{"compound": "β1-AlCu3", "space_group": "#225", "system": "(111) slab", "method": "r2SCAN meta-GGA", "electron work function [eV]": 4.46}